First-principles data

Q: What does HSE06 give for a Cu_La center in hexagonal La2O3 (charge +2, spin 1, about C1 symmetry, nucleus: La with 7 O at 2.29 to 2.70 Å, 2.69 Å from the atom with the most spin) (remark: a lower, rearranged state exists; the isotropic part lacks core polarization)?
A: The principal ¹³⁹La hyperfine value (smallest in size) is -20.5 MHz, the principal ¹³⁹La hyperfine value (middle in size) is -20.5 MHz and the principal ¹³⁹La hyperfine value (largest in size) is 22.8 MHz.